DFT results

DFT (r2SCAN) gives AlN (space group F-43m) (in tension along [100], other stresses relaxed) a d(Al–N) of the most stretched bond at tensile strain ε = 0% of 1.891 angstrom, a d(Al–N) of the most stretched bond at tensile strain ε = 1% of 1.893 angstrom, a d(Al–N) of the most stretched bond at tensile strain ε = 2.5% of 1.897 angstrom, a d(Al–N) of the most stretched bond at tensile strain ε = 5% of 1.904 angstrom, a d(Al–N) of the most stretched bond at tensile strain ε = 7.5% of 1.912 angstrom and a d(Al–N) of the most stretched bond at tensile strain ε = 10% of 1.923 angstrom.
RPBE//r2SCAN+rVV10 gives the reaction O-H* + O-Zr(OH)3* → (O)2Zr(OH)2* + H2O (condensation; following O-H* + ZrCl4 → O-ZrCl3* + HCl and then O-ZrCl3* + H2O → O-ZrCl2(OH)* + HCl and then O-ZrCl2(OH)* + H2O → O-ZrCl(OH)2* + HCl and then O-ZrCl(OH)2* + H2O → O-Zr(OH)3* + HCl; the grafted Zr is bonded to one O and two OH of the surface) on hydroxylated α-Al2O3(0001), with 15.3 bridging OH per nm² (1.37 nm² cell) (remark: not checked against measurements) an energy of the separated products relative to the initial state of 0.81 eV, a reaction energy to the separated products, at the best site found of 0.68 eV, a reaction energy to the adsorbed products, before desorption of 0.34 eV and an energy change on desorption of the product molecule (adsorbed → gas) of 0.47 eV.
DD-r2SCAN predicts that C at a substitutional site adjacent to P at a substitutional site in germanium-I (total magnetization (μB): 0 for q = +1, 1 for q = 0) (remark: a lower electronic state was found; the pair isn't bound at some charges; one vibration describes it poorly; from an extrapolated curve; such barriers missed their lab check, and real ones can be far lower) has a classical electron capture barrier at charge +1 from the configuration coordinate diagram of 0.01 eV, a nonradiative electron capture barrier in the Marcus approximation, charge state +1 before capture of 0.01 eV and a Marcus barrier for valence-band hole capture by the 0 charge state of 0.04 eV.
hybrid DFT (HSE06) gives a vanadium atom occupying an Y lattice site in rhombohedral yttrium oxyfluoride (remark: this method missed its lab check on levels) a zero-phonon line for electron capture in charge state +1 of 3.57 eV, a reorganisation energy λ for electron capture by a centre of charge +1 of 1.65 eV, a ⟨ħω⟩ (e⁻ capture, initial q = +1) of 80 meV, a HR factor S, lower limit (e⁻ capture, charge state +1) of 20.7, a classical energy barrier to non-radiative electron capture by the defect in charge state +1 of 0.56 eV and an emission maximum assuming radiative electron capture by a center of charge +1 of 1.92 eV.
RPBE on rescaled rev-vdW-DF2 geometries predicts that the Nb_Al defect in the first atomic plane of the Al-terminated (001) facet of θ-CuAl₂ (off-site relaxation of Nb) (remark: the same calculation in rev-vdW-DF2 missed its lab check on pure metals) has a reaction energy ΔE for host + Nb(s) → Nb-substituted host + Al(s) of 0.70 eV and a segregation energy relative to the equivalent site 4.7 Å below the surface (negative if this site is favored) of 0.49 eV.
scalar-relativistic r2SCAN predicts that an isolated pair of neutral Hf and Hg atoms (lowest electronic state found, spin-unrestricted) has a S² expectation value at an internuclear distance of 2.8 Å of 2.14.
r2SCAN molecular dynamics predicts that one impact of a neutral 5 eV O atom on WSe₂ monolayer (incidence along the surface normal, lateral distance 0.51 Å to an Se at the top and 1.48 Å to a W 1.7 Å below the top, slab temperature 0 K) (remark: not checked against measurements; one trajectory, not a mean) has a N_broken (slab bonds, final) of 0.00.
r2SCAN on HSE06 geometries predicts that a Hf atom occupying a Si lattice site adjacent to a Zr atom occupying a Si lattice site in alpha-quartz silica (space group P3₂21, trigonal) (charge -1, spin 1/2, about C1 symmetry, nucleus: O with 1 Si at 1.59 Å and 1 Zr at 1.97 Å, 1.97 Å from the atom with the most spin) (remark: a lower, rearranged state exists) has a ¹⁷O quadrupole coupling constant of -2.46 MHz and an atomic spin population (Voronoi partitioning) of 0.021 electrons.
transition-state theory on r2SCAN+rVV10 gives a single Bi adatom on bare TaC(100) (remark: this method missed its lab check on barriers) a per-path rate constant for hopping in the lowest-barrier direction at 25 °C of 0.0021 s⁻¹, a per-path rate constant for hopping in the lowest-barrier direction at 100 °C of 1.9 s⁻¹, a per-path rate constant for hopping in the lowest-barrier direction at 250 °C of 4400 s⁻¹ and a per-path rate constant for hopping in the lowest-barrier direction at 400 °C of 320000 s⁻¹.
hybrid DFT (HSE06) gives a vacant Al site close to the coherent, pseudomorphic Al₀.₂₅Ga₀.₇₅N/GaN(0001) interface (1.6 Å into Al₀.₂₅Ga₀.₇₅N from interface 1, Ga-face (0001) GaN against Al₀.₂₅Ga₀.₇₅N, site bonded to 4 N) (remark: one site in one model) a net spin magnetic moment in charge state -3 of 0.00 μB and a shortest N···N separation across the vacancy, charge state -3 of 3.51 angstrom.
HSE06 on r2SCAN geometries predicts that R3m-phase InGaZnO₄ doped on the In site at Pb/(Pb + In) = 25 at.% (3.1×10²¹ Pb atoms/cm³) (gallium and zinc occupying different crystal layers, neutral dopant superlattice, r2SCAN cell parameters of the undoped host, SOC excluded) (remark: not checked against measurements; a negative gap means that bands overlap; its carriers are neither clearly free nor bound) has a theoretical energy gap between the highest occupied and lowest unoccupied bands of the doped cell on the k-point mesh of -0.309 eV.
DFT (r2SCAN) gives the recoil ejection of CuI from the surface of initially clean Cu(111) with 4.6 I atoms added per nm² (kick along the outward normal to the group CuI as a whole with ligands that it shared with its neighbours, which has 9 Cu-Cu and 2 I-Cu bonds to the surface and whose Cu lies 2.22 Å below the highest atom, 0.66 nm² cell at 0 K) (remark: this method missed its lab check on differences between elements' cohesive energies) an unrelaxed removal energy of neutral CuI (all atoms fixed) of 4.71 eV.
rev-vdW-DF2 predicts that a parallel bilayer of GaSe-type AlSe on PtSe2 sliding from AbC AbbA to AbC BccB stacking (stacking order: bottom → top, anions: uppercase, in-plane lattices: strained to match) (remark: not checked against measurements) has a unit-cell parameter of 3.734 angstrom, a Δ(V_vac,top − V_vac,bottom) of -112.4 mV and a 2D ferroelectric polarization (half the magnitude of the out-of-plane dipole change per area on switching) of 0.498 pC/m.
a collision-limit estimate on ωB97M(2)//PBE0-D3(BJ) gives the gas-phase reaction Sc(OAc)3 → Sc(OAc)2 + OAc (remark: not checked against measurements) a log₁₀ of the upper-bound high-pressure-limit rate coefficient in s⁻¹ at 200 °C of -42.7, a log₁₀ of the upper-bound high-pressure-limit rate coefficient in s⁻¹ at 300 °C of -31.8 and a log₁₀ of the upper-bound high-pressure-limit rate coefficient in s⁻¹ at 400 °C of -24.1.
PBEsol with a finer k-mesh on r2SCAN+rVV10 geometries gives a shorted capacitor of wurtzite Al₀.₆₇Sc₀.₃₃N (0001) on Pt(111) and under W(110) (8 cation planes thick, ordered alloy with zigzag chains of the rarer cation, fcc Pt and bcc W strained to fit the film, abrupt single-domain model, at the top electrode) (remark: the same calculation in r2SCAN+rVV10 missed its lab check; an electrode reconstructed; includes any change in the interface's bonding) a change in the interfacial barrier E_C − E_F on ferroelectric switching (P away from minus toward the electrode) of -0.36 eV.
DFT (r2SCAN) predicts that an O atom (bonded to 1 In and 2 Ga; 2.79 Å from the defect) at interstitial H (charge -1; as H on metal; nearest metals In at 1.8 Å, In at 2.0 Å, Ga at 2.4 Å, Ga at 3.3 Å and Ga at 3.6 Å) in In-Ga-O in the amorphous phase (In:Ga at. ratio 2:1) (remark: such values missed their lab check; a learned potential made the glass; usually not the lowest form at this charge; the sign means little, as η is near 1) has a ¹⁷O quadrupole coupling constant (C_Q) of -3.63 MHz and an EFG asymmetry parameter η of 0.93.